{"compound": "diamond cubic silicon", "system": "substitutional zinc atom adjacent to a substitutional sulfur atom, charge +1, spin 1/2, about Cs symmetry, nucleus: Si with 3 Si at 2.33 to 2.35 Å and 1 Zn at 2.34 Å, 3.97 Å from the atom with the most spin", "method": "r2SCAN on HSE06 geometries", "remark": "probably depends on the cell's size; rough, as it's sensitive to the k-mesh; the isotropic part lacks core polarization", "Fermi-contact hyperfine coupling a for silicon-29 [MHz]": 6.31, "axial component b of the ²⁹Si hyperfine tensor (A∥ = a + 2b) [MHz]": -1.36}
{"compound": "4H-silicon carbide", "system": "substitutional chlorine impurity at the carbon site adjacent to a carbon-on-silicon antisite, 4H polytype, charge +2, spin 1/2, on the hexagonal site of Si and the quasi-cubic site of C, about Cs symmetry, nucleus: Si with 4 C at 1.88 to 1.94 Å, 3.06 Å from the atom with the most spin, mean of 2 alike", "method": "DD-PBE0 on HSE06 geometries", "remark": "the isotropic part lacks core polarization", "Fermi-contact hyperfine coupling a for silicon-29 [MHz]": -31.2, "axial component b of the ²⁹Si hyperfine tensor (A∥ = a + 2b) [MHz]": -1.82}